## CsTcBr6 [R-3m]
PBEsol results
V/N: 33.1 Å³/atom

## Ba3Al2Ge2 [Immm]
PBEsol results
min. optical phonon freq. at Γ (imag. as negative): 49.62 1/cm

## CGe [P3m1, No. 156], under 4 GPa
LMBJ results
theoretical band-gap energy: 2.71 eV

## Mg2TiO4 [Imma], at 4 GPa
PBEsol results
V/N: 10.4 Å³/atom

## CrPd2 [P21/m, No. 11], -2.4% (001) biaxial strain
PBEsol+DMFT results
largest screened d-shell local moment in the paramagnetic phase: 3.993 μB
largest unscreened (instantaneous) d-shell local moment: 4.138 μB

## B7N3P3As [Imm2]
HSE06 results
theoretical minimum vertical band gap: 1.127 eV

## SrY4Se5 [R-3m]
PET-OMAD-S (machine-learned potential) results
isotropic shear modulus μ (Hill approximation): 30.58 GPa
polycrystalline Young's modulus (Hill): 80.49 GPa
elastic tensor component C11: 112.8 GPa
elastic tensor component C12: 44.18 GPa
elastic tensor component C13: 61.03 GPa
elastic tensor component C33: 98.14 GPa

## Mn2N [P63/mmc, No. 194]
PBEsol results
density of electronic states g(E) within roughly 0.2 eV on either side of the Fermi level: 0.853 states/eV per atom
isotropic shear modulus μ (Hill approximation): 206.1 GPa
polycrystalline Young's modulus (Hill): 517.5 GPa
elastic tensor component C11: 623.3 GPa
elastic tensor component C12: 175.8 GPa
elastic tensor component C13: 216.0 GPa

## BrCl2Cs [P63/mmc, No. 194], +2% (0001) biaxial strain
TASK results
theoretical minimum vertical band gap: 3.473 eV

## AlAs8In7 [Pmmm, No. 47]
PET-MAD-S 1.6 (machine-learned potential) results
V/N: 22.4 Å³/atom

## AlInN5Sc3 [R3m, No. 160], +1.5% biaxial strain in (10-10), no Poisson relaxation
PBEsol results
remark: doubtful
electron band mass: 0.45 m₀

## Cd2Zn5Te7 [R3m], +1% biaxial strain in the (0001) plane, other dimensions held
r²SCAN results
total energy per atom referenced to zero strain: 1.772 meV per atom
average of the two in-plane principal stresses (tension taken as positive): 1.030 GPa

## Co5Ir [P-62m, No. 189]
RPA@PBEsol results
remark: doubtful: it includes the strain energy of another functional's geometry
ΔE_f: -0.05 eV per atom

## BiKSeTe [R3m, No. 160]
PET-MAD-S 1.6 (machine-learned potential) results
ΔE_f: -0.83 eV per atom

## HfO3 [Cmcm], +1% biaxial strain in the (010) plane
optB88-vdW results
electron band mass: 1.04 m₀

## GePd2Si [Pmc21, No. 26]
WC results
theoretical band-gap energy: 0.00 eV